Computed values

monoclinic ordered ZnSe0.5Te0.5 (space group P2) by MACE-MPA-0 (machine-learned potential) → formation energy -0.43 eV per atom
tetragonal AgBiTa2O7 (space group P4/mmm) by PBEsol → formation energy -1.97 eV per atom
orthorhombic ordered Ga0.5Al0.5Sb0.75As0.25 (space group Amm2) by PBE → formation energy -0.21 eV per atom
rhombohedral GePb4C5 (space group R3m) by LDA (remark: doubtful: it includes the strain energy of another functional's geometry) → formation energy 1.18 eV per atom
Pb2LaTaO6 (space group C2/m) by MACE-MPA-0+D3(BJ) (machine-learned potential) → formation energy -2.53 eV per atom
monoclinic Nb2CoGaS2 (space group Pm) by PET-OMat-S (machine-learned potential) → formation energy -0.58 eV per atom
ErFe10Si2 (space group Immm) by PBE → formation energy -0.25 eV per atom
tetragonal ordered Na0.5Li0.5ScSe2 (space group P4/mmm) by PBE → formation energy -1.42 eV per atom
HfSi (space group Cmmm), started as Amm2 by MS2 (remark: doubtful: it includes the strain energy of another functional's geometry) → formation energy -0.38 eV per atom; vs measured: HfSi (Pnma): formation enthalpy -0.737 eV/atom (298 K, listed as formation energy)
rhombohedral Cu3NiAl4 (space group R3) by PET-OMat-S (machine-learned potential) → formation energy -0.30 eV per atom
Ni2Ag3 (space group P-3m1) by PET-OMat-S (machine-learned potential) → formation energy 0.35 eV per atom
hexagonal ordered Hf0.5Zr0.5NiAl (space group P-62m) by PET-OMat-S (machine-learned potential) → formation energy -0.65 eV per atom
NdLaCrGa6 (space group F-43m) by PET-OMat-S (machine-learned potential) → formation energy -0.49 eV per atom
rhombohedral Zn2Ge2N3Cl3 (space group R3) by PET-OMAD-S (machine-learned potential) → formation energy -0.34 eV per atom
YSc2N3 (space group P-3m1) by PET-OMat-S (machine-learned potential) → formation energy -1.86 eV per atom
rhombohedral Y2Fe17C3 (space group R-3m) by WC (remark: doubtful: it includes the strain energy of another functional's geometry) → formation energy -0.10 eV per atom
Be3MgO4 (space group Pm) by LDA → formation energy -2.94 eV per atom
tetragonal Ti2PtCu (space group P4/mmm) by PBEsol → formation energy -0.46 eV per atom
trigonal ordered Sn1.5Ge0.5C (space group P3m1) by PBEsol → formation energy 0.73 eV per atom
InAl6N5As2 (space group Imm2) by PBEsol → formation energy -0.80 eV per atom
tetragonal WAs2 (tungsten diarsenide) (space group I4/mmm) by MACE-MPA-0 (machine-learned potential) (remark: doubtful: it includes the strain energy of another functional's geometry) → formation energy 0.22 eV per atom
cubic HfSi2 (hafnium disilicide) (space group Fm-3m) by PBEsol → formation energy 0.20 eV per atom
BeO (space group F-43m) by PBEsol+D3(BJ) → formation energy -2.85 eV per atom; vs measured: BeO (P63mc): formation enthalpy -143.1 kcal/mol, or -3.103 eV/atom (298 K)
monoclinic Pt2NiZn (space group C2/m) by PET-OMat-S (machine-learned potential) → formation energy -0.28 eV per atom
trigonal ScBi3O6 (space group P-3m1) by MACE-MPA-0 (machine-learned potential) → formation energy -1.76 eV per atom
Ge4SSeTe2 (space group Pm) by rev-vdW-DF2 → formation energy -0.17 eV per atom
PbSb2O6-type SrSb2O6 (space group P-31m) by MACE-MPA-0 (machine-learned potential) → formation energy -2.11 eV per atom
monoclinic HfSnSe4 (space group Cm) by PBEsol → formation energy -0.61 eV per atom
Na2Mg2CSe (space group Pmm2) by PBE+D3 (remark: doubtful: it includes the strain energy of another functional's geometry) → formation energy -0.12 eV per atom
NbVC2 (space group P4/mmm) by MACE-MPA-0 (machine-learned potential) → formation energy -0.46 eV per atom
orthorhombic Mn2PtPd (space group Pmmm) by MACE-MPA-0 (machine-learned potential) (remark: not the ground state) → formation energy -0.32 eV per atom
alpha-tungsten diphosphide by PET-OMAD-S (machine-learned potential) → formation energy -0.49 eV per atom